Simulation summary

Q: What does HSE06 hybrid DFT give for Ga6NP2As3 (space group C2)?
A: The calculated widest gap near the Fermi level is 1.190 eV and the calculated gap between filled and empty levels is 1.190 eV.

Q: What does MACE-MPA-0 (machine-learned potential) give for a neutral missing As atom in B3P2As (space group P3m1) (24-atom host supercell, chemical potentials taken from the elemental phases)?
A: The formation energy is 3.29 eV.

Q: What does AK13 give for Ag substituting for Ti in Ruddlesden–Popper Sr3Ti2O7 (space group I4/mmm) (25% Ag) (remark: doubtful: the moment doesn't fit the electron count, so bands are partly filled on this k-mesh)?
A: The net spin moment of the cell is 0.876 μB and the largest spin moment on one atom is 0.295 μB.

Q: What does DFT (PBEsol) give for a neutral Cu-on-Al antisite defect in TaCuAl2 (space group P4/mmm) (32-atom host supercell, chemical potentials taken from the elemental phases)?
A: The formation energy is 0.48 eV.

Task: estimate the rVV10 result for a neutral missing La atom in LaScPd6 (space group P4/mmm) (calculated in a cell of 32 atoms).
Answer: density of states within about 0.4 eV of the Fermi level 0.691 states/eV per atom

Q: What does r2SCAN meta-GGA give for the (100) surface plane of SrYGa4 (space group I-4m2) (6.3 Å thick film)?
A: The surface energy is 1.10 J/m2.

Q: What does MS1 give for LaTaN2O (space group Fmmm)?
A: The electron effective mass is 0.36 m_e.

Q: What does mBEEF give for a neutral vanadium-on-Mo antisite defect in V2MoAu (space group P4/mmm) (32-atom host supercell, chemical potentials taken from the elemental phases) (remark: doubtful: it includes the strain energy of another functional's geometry)?
A: The formation energy is 0.05 eV.